Computed values

| compound | space group | case | theory | density of states within about 0.2 eV of the Fermi level [states/eV per atom] | energy relative to the unstrained cell [meV/atom] | mean in-plane stress, positive in tension [GPa] |
|---|---|---|---|---|---|---|
| In3AlSb2As2 | R3m | +2.4% biaxial strain in the (0001) plane | r2SCAN | 0.030 | 11.08 | 2.355 |